[ωB97X-D3(BJ)] gas-phase reaction Mo(cyclo[CH2CHCHCHCHCHCH])(CO)2 + B(OH)(OSiH3)2 → MoH(cyclo[CH2CHCHCHCHCHCH])(OB(OSiH3)2)(CO)2, second reactant: a molecular model of boron's hydroxyl; surface modeled: silica: H–O distance in the product (broken bond) = 3.51 angstrom, MBO of the broken H–O bond in the product = 0.00, length of the new molybdenum–hydrogen bond in the reaction product = 1.68 angstrom, Mayer bond order between the newly bonded Mo and H atoms in the product = 0.81, length of the new molybdenum–oxygen bond in the reaction product = 2.09 angstrom, Mayer bond order between the newly bonded Mo and O atoms in the product = 0.56
[ωB97X-D3(BJ)] gas-phase reaction Al(CH3CH(CH3)O)(CH3)2 + Si(NH2)4 → Al(NHSi(NH2)3)(CH3)2 + CH3CH(CH3)OH, second reactant: a molecular model of an amino group; surface modeled: silicon nitride: H-O distance (new bond, second product) = 0.96 angstrom, H–O Mayer bond order in the second product (new bond) = 0.98
[ωB97X-V] the transition state of the gas-phase silylation MoO2(acac)2 + SiH4 → MoO2(SiH3)(acac) + Hacac, singlet path; Hacac: acetylacetone (enol), acac: acetylacetonate: length of the forming H–O bond = 1.39 angstrom, Mayer bond order of the developing hydrogen–oxygen bond = 0.25
[ωB97X-D3(BJ)] intermediate of the gas-phase silylation Ir(acac)(CO)2 + SiH4 → Ir(SiH3)(CO)2 + Hacac, singlet, whose only reacting bonds are the old Ir-O and the new Ir-Si; Hacac: acetylacetone (enol), acac: acetylacetonate: r_H–O (bond formed during the reaction) = 2.56 angstrom, Mayer bond order (MBO) of the H–O bond created during the reaction = 0.00
[ωB97X-D3(BJ)] the transition state of the gas-phase addition MoO2Br2 + H2O → MoO(OH)2Br2, singlet path: length of the H-O bond being cleaved = 1.26 angstrom, Mayer bond order of the breaking H–O bond = 0.39, length of the forming Mo–O bond = 2.10 angstrom, Mayer bond order of the developing molybdenum–oxygen bond = 0.67, length of the forming H–O bond = 1.18 angstrom, Mayer bond order of the developing hydrogen–oxygen bond = 0.51
[ωB97X-D3(BJ)] transition state of the gas-phase reaction MoOF4 + Si(OH)2(OSiH3)2 → Mo(OSi(OH)(OSiH3)2)(OH)F4, singlet path; second reactant: a molecular model of a geminal silanol; surface modeled: silica: length of the H-O bond being cleaved = 1.31 angstrom, Mayer bond order of the breaking H–O bond = 0.31, length of the forming Mo–O bond = 2.04 angstrom, Mayer bond order of the developing molybdenum–oxygen bond = 0.69, length of the forming H–O bond = 1.15 angstrom, Mayer bond order of the developing hydrogen–oxygen bond = 0.56
[ωB97X-D3(BJ)] the transition state of the gas-phase reaction Al(CH3CH(CH3)O)(CH3)2 + cyclo[NHSiH2NHSiH2] → Al(cyclo[NSiH2NHSiH2])(CH3)2 + CH3CH(CH3)OH, singlet path; second reactant: a molecular model of a silazane ring of two Si; surface modeled: silicon nitride: length of the forming H–O bond = 1.22 angstrom, Mayer bond order of the developing hydrogen–oxygen bond = 0.47
[ωB97X-D3(BJ)] the transition state of the gas-phase protolysis Ir(acac)(CO)2 + HI → IrI(CO)2 + Hacac, singlet path; Hacac: acetylacetone (enol), acac: acetylacetonate: length of the forming H–O bond = 1.09 angstrom, Mayer bond order of the developing hydrogen–oxygen bond = 0.59